DFT results

compound; space group; system; theory; remark; result
Co2 Mg1 Mn2 O8; No. 44; start: r²SCAN; spin-polarised G0W0 from r²SCAN (with PBEsol+U's spin-orbit coupling added); -; "E_g (r²SCAN+G₀W₀+SOC) 2.16 eV; energy separation between spin-up and spin-down conduction band minima from single-shot GW on r2SCAN with SOC 0.00 eV; spin-orbit-corrected offset of the lowest empty d level above E_C in single-shot GW starting from r2SCAN 0.00 eV"
Au11 O26 V6; No. 2; -; r²SCAN+U; -; "crystal density 7.63 g/cm3; formation energy ΔE_cp relative to the most competing phases 129 meV per atom; DOS at E_F 0.13 per eV per atom"
kyanite (Al2SiO5); -; -; r2SCAN; -; r2SCAN high-frequency relative permittivity 2.92
Ca1 O6 Ru1 Sr1 Y1; No. 7; -; HSE06; without spin-orbit coupling; "hole Fermi surface complexity factor (HSE06) 1.1; smallest eigenvalue of the HSE06 hole effective mass tensor 2.33 mₑ; HSE06-calculated hole mass m_h along the highest-mass direction 24.81 mₑ; minimum vertical separation between the two highest valence bands near the VBM (HSE06) 0.12 eV; assured p-type complexity factor at the HSE06 level 1.1; assured HSE06 hole DOS effective mass 3.29 mₑ"
Co2 Mn1 Ni8; No. 12; -; r2SCAN; -; calculated band gap 0.00 eV
Al2CS; I-42d; -; r²SCAN-L; -; "mean ¹³C NMR chemical shielding 117.6 ppm; ¹³C chemical shielding spread among crystallographic sites 0 ppm"
Co1 Os3; No. 221; (110)-oriented surface, treated as non-magnetic; r2SCAN; -; surface energy γ 3.17 J/m^2
Ag2 Pb1 S2 Se1; No. 36; -; r2SCAN; -; "r2SCAN λ_ep at a hole doping of 0.1 h⁺/atom 0.40; logarithmic average phonon frequency ω_log at 0.1 holes per atom in r2SCAN 6.1 meV; superconducting critical temperature T_c at a hole doping of 0.1 per atom (anisotropic theory, r2SCAN) 0.2 K; superconducting critical temperature T_c at a hole concentration of 0.1 per atom in r2SCAN 0.2 K"